Computed values

DFT (r2SCAN) run on omega-hafnium finished: density = 13.44 g/cm³, energy above competing phases = 34 meV/atom, cohesive energy = 6.33 eV/atom, states at Fermi level = 0.67 per eV per atom [experiment: Hf (P63/mmc): cohesive energy 618.4 kJ/mol, or 6.409 eV per atom (sublimation enthalpy at 298 K); Hf (α, P63/mmc): density 13.3 g/cm³]